DFT results

CsNaZnS₂ (C2/c), (100) face, slab thickness = 10.0 Å by HSE → computed band gap 2.55 eV
Pt4Ni3PdAu4Ga4 (I4mm) by HSE → computed band gap 0.00 eV
PbAl₂ZrO₆ (P3̄m1), (112̄0) face, slab thickness = 6.9 Å by GGA-PBEsol → computed band gap 1.42 eV
ZnTa₂O₆ (Imm2) by HISS → computed band gap 5.27 eV [measured: ZnTa2O6 (Pbcn): band gap 4.36 eV]
Mg₂Zn₃Se₂Te₃ (R3m) by HISS+SOC → computed band gap 1.62 eV
GaAl₃SbPAs₂ (Amm2) by LC-ωPBE → computed band gap 5.46 eV
BaZn₂Bi₂ (P3̄m1), (101̄1) face, slab thickness = 10.8 Å by HSE → computed band gap 0.48 eV
Ir₃Rh (Pm3̄m) by HSE → computed band gap 0.00 eV
Nb₂WSi₂ (P4/mbm) by HSE → computed band gap 0.00 eV
BaLaNi₂As₂ (P3̄m1) by HSEsol → computed band gap 0.00 eV
TiSiGe (Fdd2), (010) surface, 4.3 Å film by GGA-PBEsol → computed band gap 0.00 eV
TiCuAl2 (R-3m), (11-20) surface, 5.6 Å film by r²SCAN → computed band gap 0.00 eV
HfGeS (P4/nmm), (100) surface, 5.4 Å film by HSE → computed band gap 0.00 eV
Bi₂GeO₅ (Cmc2₁) by r²SCAN → computed band gap 2.93 eV [measured: Bi2GeO5 (orthorhombic, Cmc21): optical gap 3.35 eV (powder, nanostructure, from absorption edge near 370 nm, nanosheet microflowers, UV-vis diffuse reflectance)]
Sr2Cu (Pnma) by HISS → computed band gap 0.00 eV
Ni₄In₆BiSb (Amm2) by HSE → computed band gap 0.00 eV